{"compound": "H₄NF-III", "system": "+3% shear, axes [110] and [001]", "method": "DFT-HSE06", "average nearest-neighbour interatomic distance [Å]": 1.154, "smallest first-neighbour distance of nitrogen [Å]": 1.031, "longest N bond length in the first coordination shell [Å]": 1.038}
{"compound": "NiCuTe", "space_group": "F-43m", "method": "r²SCAN+SOC", "volume per atom [Å³/atom]": 16.5}